DFT results

## freestanding (101)-oriented rutile TiO₂ (P42/mnm) film 6 cation layers thick, 2×1 supercell, 1 H₂O adsorbed on each surface per 50 Å² cell
PBEsol on r²SCAN+rVV10 geometries results
remark: not checked against measurements; these methods wrongly put other TiO2 phases below rutile
E_rel (refs. bulk P42/mnm rutile and free H₂O, 0 K): 175.9 meV per cation